crystal & symmetry & functional & remark & result & measured \\
\hline
monoclinic Hf$_{2}$V$_{2}$Si$_{3}$Ge & Pm & SevenNet-l3i5 (machine-learned potential) & - & modulus of rigidity (Hill average) 57.84 GPa; aggregate Young's modulus Y (VRH) 152.4 GPa & - \\
cubic antiperovskite Sr$_{3}$NBi & - & CHGNet 0.3.0 (machine-learned potential) & - & modulus of rigidity (Hill average) 7.49 GPa; aggregate Young's modulus Y (VRH) 20.85 GPa; stiffness matrix element C11 45.12 GPa; stiffness matrix element C12 25.93 GPa; stiffness matrix element C44 6.34 GPa; Poisson's ratio (Hill) 0.393 & - \\
monoclinic Pd$_{3}$Ir$_{2}$NiSi$_{3}$ & Pm & SevenNet-l3i5 (machine-learned potential) & - & modulus of rigidity (Hill average) 45.03 GPa; aggregate Young's modulus Y (VRH) 125.8 GPa; Poisson's ratio (Hill) 0.397; polycrystalline P-wave velocity 4.843 km s⁻¹; transverse elastic wave velocity in the polycrystal 1.998 km s⁻¹; Debye temperature (elastic) 280.3 K & - \\
Ba2TiNbO6 & P4/mmm & SevenNet-l3i5 (machine-learned potential) & - & modulus of rigidity (Hill average) 85.21 GPa; aggregate Young's modulus Y (VRH) 216.3 GPa; stiffness matrix element C11 279.0 GPa; stiffness matrix element C12 98.55 GPa; stiffness matrix element C13 96.61 GPa; stiffness matrix element C33 264.5 GPa & - \\
tetragonal barium aluminum tantalate & P4/mmm & SevenNet-0 (machine-learned potential) & - & modulus of rigidity (Hill average) 96.47 GPa; aggregate Young's modulus Y (VRH) 238.0 GPa; stiffness matrix element C11 285.3 GPa; stiffness matrix element C12 100.7 GPa; stiffness matrix element C13 96.89 GPa; stiffness matrix element C33 200.7 GPa & - \\
rhombohedral germanium dioxide & R32 & PET-OMat-S (machine-learned potential) & - & modulus of rigidity (Hill average) 15.03 GPa; aggregate Young's modulus Y (VRH) 40.43 GPa; stiffness matrix element C11 49.94 GPa; stiffness matrix element C12 23.44 GPa; stiffness matrix element C13 39.85 GPa; stiffness matrix element C33 146.9 GPa & GeO2 (amorphous): shear modulus 18 GPa; GeO2 (amorphous, glass): Young's modulus 43.3 GPa \\
cubic Pb$_{3}$SnO & Pm-3m & MACE-MPA-0 (machine-learned potential) & - & modulus of rigidity (Hill average) 17.32 GPa; aggregate Young's modulus Y (VRH) 47.68 GPa; stiffness matrix element C11 98.33 GPa; stiffness matrix element C12 47.21 GPa; stiffness matrix element C44 13.29 GPa & - \\
B20 CoGe & P213 & SevenNet-0 (machine-learned potential) & - & modulus of rigidity (Hill average) 43.84 GPa; aggregate Young's modulus Y (VRH) 120.7 GPa; stiffness matrix element C11 203.0 GPa; stiffness matrix element C12 143.2 GPa; stiffness matrix element C44 56.61 GPa & - \\
rhombohedral dysprosium orthogallate & R3c & MACE-MPA-0 (machine-learned potential) & - & modulus of rigidity (Hill average) 62.95 GPa; aggregate Young's modulus Y (VRH) 162.3 GPa; stiffness matrix element C11 281.3 GPa; stiffness matrix element C12 141.4 GPa; stiffness matrix element C13 74.19 GPa; stiffness matrix element C33 132.4 GPa & - \\
orthorhombic CoNi$_{2}$RhAl$_{4}$ & Fmm2 & PET-OMat-S (machine-learned potential) & - & modulus of rigidity (Hill average) 53.65 GPa; aggregate Young's modulus Y (VRH) 145.3 GPa; highest zone-center phonon frequency of the computed cell 377.6 1/cm; energy difference ΔE with respect to the Pmmm ordered configuration 5.145 meV atom⁻¹ & - \\
tetragonal Fe$_{4}$Pt & I4/mmm & PET-OMat-S (machine-learned potential) & - & modulus of rigidity (Hill average) 59.91 GPa; aggregate Young's modulus Y (VRH) 160.7 GPa; stiffness matrix element C11 218.5 GPa; stiffness matrix element C12 128.4 GPa; stiffness matrix element C13 155.8 GPa; stiffness matrix element C33 203.2 GPa & - \\
tetragonal TiWCo$_{6}$ & P4/mmm & MACE-MPA-0 (machine-learned potential) & - & modulus of rigidity (Hill average) 126.5 GPa; aggregate Young's modulus Y (VRH) 318.3 GPa; stiffness matrix element C11 349.3 GPa; stiffness matrix element C12 159.4 GPa; stiffness matrix element C13 156.6 GPa; stiffness matrix element C33 332.9 GPa & - \\
tetragonal Ga$_{3}$As$_{2}$Sb & I-4m2 & RPBE & - & modulus of rigidity (Hill average) 33.56 GPa; aggregate Young's modulus Y (VRH) 82.44 GPa; stiffness matrix element C11 100.1 GPa; stiffness matrix element C12 17.32 GPa; stiffness matrix element C13 34.25 GPa; stiffness matrix element C33 82.90 GPa & - \\
trigonal InBNP & P3m1 & PBE & doubtful & modulus of rigidity (Hill average) 73.43 GPa; aggregate Young's modulus Y (VRH) 183.9 GPa; stiffness matrix element C11 230.6 GPa; stiffness matrix element C12 62.98 GPa; stiffness matrix element C13 48.42 GPa; stiffness matrix element C33 346.5 GPa & - \\
cubic LuScAl$_{2}$O$_{6}$ & Fm-3m & MACE-MPA-0 (machine-learned potential) & - & modulus of rigidity (Hill average) 136.3 GPa; aggregate Young's modulus Y (VRH) 335.6 GPa; stiffness matrix element C11 405.9 GPa; stiffness matrix element C12 108.8 GPa; stiffness matrix element C44 128.8 GPa & - \\
ZnS & P63/mmc & LDA & - & modulus of rigidity (Hill average) 27.53 GPa; aggregate Young's modulus Y (VRH) 76.18 GPa; energy relative to the P63mc (form 1) phase 206.9 meV atom⁻¹ & ZnS (phase not stated): Young's modulus 74 GPa; ZnS (sphalerite, F-43m): shear modulus 32.3 GPa (isotropic polycrystalline average) \\